Calculated properties

Formula	Space group	System	Method	Remark	Ionization potential (IP) [eV]	measured
monoclinic BiAg5O4 (001)	P21/c	top layer Ag, then O, from the bulk band edges	DFT (r2SCAN)	-	5.12	-
HfTi2Ni4Sb4	I-42m	(110) surface, ending in Ni over Ti2Sb2, from the bulk band edges	hybrid DFT (HSE06)	-	4.69	-
ScIn(AsO4)2	I-4m2	(110) surface, ending in 2 O over InAs, from the bulk band edges	DFT (r2SCAN)	-	8.47	-
tetragonal CuAg2PSe4 (001)	I-4	top layer Ag (out of AgCu), then 2 Se, from the bulk band edges	DFT (r2SCAN)	-	4.99	-
tetragonal ordered In0.5Al0.5P (112)	P-4m2	top layer P, then InAl, from the bulk band edges	hybrid DFT (HSE06)	-	5.81	-
B2AsP	P-4m2	(100) surface, ending in BP over BAs, from the bulk band edges	hybrid DFT (HSE06)	-	5.69	-
monoclinic CrInBi2O6 (10-1)	P21/c	top layer 2 O, then O, Bi2InCr, O, 2 O and O, from the bulk band edges	r²SCAN+U	-	5.04	-
monoclinic ordered Mg0.125Zn0.875O (021)	Cm	top layer MgZn3O4, then Zn4O4, from the bulk band edges	hybrid DFT (HSE06)	-	6.71	-
orthorhombic YAsTe (101)	Pnma	top layer YTe, then Te, from the bulk band edges	hybrid DFT (HSE06)	-	4.29	-
orthorhombic K2S3 (potassium trisulfide)	Cmc21	(010) surface, top layer K, then K and 2 S, from the bulk band edges	r²SCAN+rVV10	-	3.23	-
monoclinic PrKSiS4 (10-4)	P21	top layer K (out of K2Pr2Si2), then S, half a plane of K2Pr2Si2, 2 S, S, S, S, 2 S, KPr2Si2 (out of K2Pr2Si2) and 2 S, from the bulk band edges	r²SCAN+rVV10	4f levels left out	4.30	-
CrBr2	C2/m	(100) surface, ending in Br over Cr, from the bulk band edges	r²SCAN+U+rVV10	-	6.01	-
orthorhombic Au2BaGeSe4 (010)	I222	top layer 2 Se, then BaAu2Ge, from the bulk band edges	hybrid DFT (HSE06)	-	5.32	-
triclinic ordered Ge0.3125Si0.6875 (010)	P1	top layer Ge, then Si and Si, from the bulk band edges	DFT (r2SCAN)	-	5.00	-
trigonal SrSbAsO6 (10-10)	P312	top layer 2 O, then As, from the bulk band edges	hybrid DFT (HSE06)	-	9.78	-
tetragonal SnPb3Te4 (111)	P4/mmm	top layer PbTe, then SnTe, from the bulk band edges	hybrid DFT (HSE06)	-	4.28	-
Ga2SiSe	I-42d	(101) surface, ending in half a plane of Ga over Se, from the bulk band edges	hybrid DFT (HSE06)	-	5.13	-
triclinic ordered CuGa0.75Al0.25Se2 (10-1)	P1	top layer Cu2GaAlSe4, then Cu2Ga2Se4, from the bulk band edges	hybrid DFT (HSE06)	-	5.74	-
cubic perovskite CsCdF3	Pm-3m	(100) surface, ending in CsF over CdF2, from the bulk band edges	hybrid DFT (HSE06)	-	6.90	-
orthorhombic SnP2N4 (110)	Cmm2	top layer half a plane of Sn2N4, then 2 N, from the bulk band edges	hybrid DFT (HSE06)	-	6.82	-
Cs3Bi2Br9	P-3m1	(0001) surface, ending in CsBr3 over Bi, from the bulk band edges	hybrid DFT (HSE06)	-	6.50	-
rock salt barium selenide (210)	-	top layer BaSe, then BaSe, from the bulk band edges	hybrid DFT (HSE06)	-	4.91	BaSe (cubic, Fm-3m): ionisation energy = 4.7 eV (298 K, photoelectric threshold)
geikielite (magnesium titanate)	R-3	(01-12) surface, top layer O, then O and MgTi, from the bulk band edges	hybrid DFT (HSE06)	-	7.63	-
cubic zinc indium sulfide (100)	-	top layer half a plane of Zn, then In2S4, from the bulk band edges	hybrid DFT (HSE06)	-	6.75	-
HgCd2Te2Se	Cmc21	(110) surface, ending in HgCdTeSe over Cd, from the bulk band edges	r²SCAN+rVV10	-	5.46	-
orthorhombic GaPtAgO4 (101)	Imma	top layer Ag, then 3 O, from the bulk band edges	hybrid DFT (HSE06)	-	6.96	-
tetragonal K2SeBr6 (potassium hexabromoselenate)	P4/mnc	(101) surface, top layer Br, then KBr, from the bulk band edges	hybrid DFT (HSE06)	-	6.76	-
monoclinic Ta2O5 (tantalum pentoxide)	C2/m	(311) surface, top layer half a plane of O, then Ta, half a plane of O and O, from the bulk band edges	hybrid DFT (HSE06)	-	9.95	-
cubic Bi4Au3Nd3 (110)	I-43d	top layer NdAu, then Bi, from the bulk band edges	r²SCAN+rVV10	4f levels left out	4.30	-
trigonal Cu2CaF9 (01-11)	P321	top layer F, then F and F, from the bulk band edges	hybrid DFT (HSE06)	The work function lies outside the usual range, so it may be wrong; The electron affinity lies outside the usual range, so it may be wrong	9.13	-
monoclinic GeSe2O6 (001)	P21/c	top layer O, then Se, from the bulk band edges	DFT (r2SCAN)	-	7.38	-
HP-clinoenstatite magnesium metasilicate (010)	-	top layer MgO2, then MgSi2O2, from the bulk band edges	DFT (r2SCAN)	-	7.37	-